DFT results

MnN₄Sn₂Zn(123) (I4̄) by r2SCAN+rVV10 -> surface formation energy 1.54 J/m²
BCu₅O₃Se (Pnma) by r2SCAN+rVV10 -> crystal density 6.41 g cm⁻³, ΔE vs. competing phases 87 meV atom⁻¹, atomization energy per atom 4.69 eV/atom